Simulation summary

formula, space group, functional, remark, elongation of the Wulff polyhedron, flatness of the equilibrium crystal shape, percentage of total facet area from the dominant form in the equilibrium morphology [%], area-weighted mean surface energy from the Wulff construction [J m-2], formation energy of a 5 nm nanoparticle [eV per atom], degree of sphericity of the equilibrium crystal habit
Y3HfO6, P2_1/m, r2SCAN, with most of the surface rearranged, 1.21, 1.168, 40, 0.88, -3.485, 0.88